crystal & space group & system & method & remark & result \\
\hline
CoPtCu₅ & R3m & +2.4% (0001) biaxial strain, out-of-plane dimension fixed & PBEsol & doubtful & strain energy Es 19.00 meV atom⁻¹ \\
MgZn₃Hg₂Te₆ & C2 & - & PBEsol & - & mean atomic volume 31 Å3/atom \\
CsScMnCl₆ & P312 & - & PBEsol & doubtful & reciprocal of the direction-averaged inverse hole effective mass 4.970 m0 \\
CdSr₂RhO₅ & Immm & (001) in-plane biaxial strain of -1.5% & PBEsol & - & mean atomic volume 14 Å3/atom \\